Computed values

| Crystal | System | Theory | Remark | Result |
|---|---|---|---|---|
| the reaction Rh(CH2CHCHCH2)(Cp)* → Rh(CH2CHCHCH2)* + (Cp)* on Rh(111) precovered with 10.2 O per nm² | 1.57 nm² cell | harmonic transition-state theory on RPBE//rev-vdW-DF2 | an adsorbate's ring lies on the surface, and has nearly left its metal; the saddle has no imaginary mode on a rigid slab; may be too fast, as any rise to the separated fragments isn't counted; the reactant is unbound in this method, so this means little | log10 of the forward rate constant in s⁻¹ (200 °C) 13.0; log10 of the forward rate constant in s⁻¹ (300 °C) 13.1; log10 of the forward rate constant in s⁻¹ (400 °C) 13.1 |
| elementary step OCHC(C)CHO* + * → CHC(C)CHO* + O* on Ir(100) | - | harmonic transition-state theory on optB88-vdW//rev-vdW-DF2 | the same calculation in rev-vdW-DF2 missed its lab check on barriers | log10 of the forward rate constant in s⁻¹ (200 °C) -1.8; log10 of the forward rate constant in s⁻¹ (300 °C) 0.9; log10 of the forward rate constant in s⁻¹ (400 °C) 2.8; log10 of the backward rate constant in s⁻¹ (300 °C, per site at unit coverages) 5.4 |